Simulation summary

cubic perovskite BaNbO3, (100) slab / DFT (r2SCAN) / surface energy: 1.27 J/m2
Ca2SnC6O6N6 (space group R-3), (0001) surface / DFT (r2SCAN) / surface energy: 0.03 J/m2
monoclinic Sr(IO3)2 (space group P21) / r2SCAN+rVV10 / compression modulus: 40 GPa
tetragonal HfSiTe (space group I4/mmm) / r2SCAN+D4 / mass density: 8.10 g/cm³ / decomposition energy ΔEd (compound minus competing phases): 70 meV/atom / electronic DOS g(EF): 0.11 per eV per atom [expt.: HfSiTe (P4/nmm): density = 8.47 g/cm³ (calculated from lattice parameters)]
tetragonal Hg3InS4 (space group I-42m) / DFT (PBEsol) / net magnetization: 0.00 μB per atom
cubic Gd2Ni2O7 (space group Fd-3m) / DFT (r2SCAN) (remark: the magnetic order is undecided) / net magnetization: 0.00 μB per atom
monoclinic SrSnIr2O6 (space group C2/m), temperature: 300 / hybrid DFT (HSE06) / c-axis κl at T = 300 K obtained by solving the BTE at the HSE06 level: 3.92 W/mK
Hf6O (space group P-31c), (11-22) surface / DFT (r2SCAN) / surface energy: 1.96 J/m2